DFT results

scalar-relativistic r²SCAN predicts that an isolated H⁰–Ru⁰ atom pair (lowest-energy electronic solution found, interaction potential in units of the bare nucleus–nucleus Coulomb energy) (remark: not checked against measurements) has a Coulomb screening function at an internuclear distance of 0.6 Å of 0.0557, a Coulomb screening function at an internuclear distance of 0.7 Å of 0.0360, a Coulomb screening function at an internuclear distance of 0.8 Å of 0.0227, a Coulomb screening function at an internuclear distance of 0.9 Å of 0.0135, a Coulomb screening function at an internuclear distance of 1 Å of 0.00685 and a Coulomb screening function at an internuclear distance of 1.1 Å of 0.00209.